Computed values

GLLB-SC predicts that TiGeO₄ in Cmmm (+1.5% [001] uniaxial strain) has a theoretical smallest direct gap of 3.090 eV.